Simulation summary

1. Hf1 Zn2 (P3̄m1): vdW-DF3-opt2 E_form -0.15 eV/atom
2. Pt2 Re1 Ti3 (P4/mmm): PET-OMat-S (machine-learned potential) E_form -0.75 eV/atom
3. Hg2 In2 Sr1 (I4/mmm): RPA@r2SCAN E_form -0.35 eV/atom
4. Fe1 W3 (R3̄m): revTPSS (remark: doubtful: it includes the strain energy of another functional's geometry) E_form 0.18 eV/atom
5. Ga2 La1 Ni2 (I4/mmm): revTPSS (remark: doubtful: it includes the strain energy of another functional's geometry) E_form -0.53 eV/atom
6. Ge2 Ir1 La1 Mg1 (I4̄m2): PET-MAD-S 1.6 (machine-learned potential) E_form -0.74 eV/atom
7. Al1 As4 Ga3 In1 P1 (Cm): PET-OMAD-S (machine-learned potential) E_form -0.32 eV/atom
8. B1 Ga3 In2 Sb6 (Pmm2): HSE06 E_form -0.03 eV/atom
9. Sn3VS7Te (P3m1): optB86b-vdW (remark: doubtful: it includes the strain energy of another functional's geometry) E_form -0.56 eV/atom
10. CaBiF5 (C2/c): r²SCAN E_form -3.24 eV/atom
11. Ba1 Ge1 In1 (Pnma): GAM E_form -0.21 eV/atom
12. stannite-type Cu₂HgSiTe₄: LDA E_form -0.07 eV/atom